Simulation summary

Within DFT-r2SCAN, Si at the Σ9 (114)[1-10] symmetric tilt grain boundary in bcc W (substituting for W, 1.17 solute atoms per nm²) is found to have a closest Si-W approach of 2.55 Å, a net Bader charge of the Si solute atom of -0.64 e and an extra boundary-normal displacement of the grains compared with the clean boundary (positive = expansion) of -0.07 Å.